Calculated properties

According to HSE, Pd2Cd3 (space group P-3m1) has a DOS near E_F (about ±0.2 eV) of 0.287 states/eV per atom. According to AM05, MgPtSi (space group P4/nmm) has an atomic volume of 17.1 Å³ per atom. At the r²SCAN level, BaAu2Ga2 (space group I4/mmm) (+2.25% uniaxial strain along [001], other dimensions held) (remark: without LO-TO splitting) shows a highest Γ-point phonon frequency of 159 cm-1. According to r²SCAN, BaTa2O6 (space group C2/m) has a CBM effective mass of 1.11 mₑ. According to r²SCAN, SrLaPd4As4 (space group Cmmm) has a DOS near E_F (about ±0.4 eV) of 0.364 states/eV per atom and an enthalpy of mixing ΔH_mix from the I4/mmm end members SrPd2As2 and LaPd2As2 of 1.182 meV/atom. At the GGA-PBEsol level, CuScSi (space group P63/mmc) (-1.6% (0001) biaxial strain) shows a lowest zone-center optical phonon frequency (negative if imaginary) of -149.2 cm-1. According to GGA-PBEsol, Br2ClCs3 (space group Cmcm) has a total (electronic + ionic) dielectric constant of 6.1. At the r2SCAN0 level, Cd6TeSe5 (space group Cm) shows an atomic volume of 29.5 Å³ per atom. According to GGA-PBEsol, AlH3Rb3Sb3Sc2 (space group R3) has a lowest zone-center optical phonon frequency (negative if imaginary) of 38.36 cm-1, a mean electronic dielectric constant ε_∞ of 6.616 and a direction-averaged n(0) of 2.572. According to r2SCAN+SOC, Cd3Hg2S2Te3 (space group Imm2) has a formation energy per atom of -0.47 eV/atom. According to DD-RSH-CAM, Gd2O7Si2 (space group C2/m) has a calculated electronic band gap of 8.17 eV. At the r²SCAN level, SnTe8V4 (space group F-43m) (remark: doubtful) shows a lowest zone-center optical phonon frequency (negative if imaginary) of -455.6 cm-1. According to HSE12, Mg2Se4Si (space group Fd-3m) has a calculated smallest direct gap of 1.231 eV. At the r2SCAN+rVV10 level, SbSeH (space group P-1) (remark: without LO-TO splitting) shows a highest Γ-point phonon frequency of 4301 cm-1. According to MACE-MPA-0 (machine-learned potential), NOSrY (space group P4/mmm) (remark: without LO-TO splitting) has a highest Γ-point phonon frequency of 402 cm-1. According to r2SCAN+SOC, Hf5BN4 (space group I4/m) (at 6 GPa) has a DOS near E_F (about ±0.2 eV) of 0.239 states/eV per atom.